{"formula": "trigonal Ga6As5N", "sg": "P31m, #157", "xc": "DFT-PBE", "remark": "doubtful: it includes the strain energy of another functional's geometry", "energy of mixing from GaN and GaAs in the P63mc structure [meV/atom]": 75.53}
{"formula": "orthorhombic Ga3As2N", "sg": "Cmc21, #36", "xc": "DFT-PBE", "remark": "doubtful: it includes the strain energy of another functional's geometry", "energy of mixing from GaN and GaAs in the P63mc structure [meV/atom]": 106.1}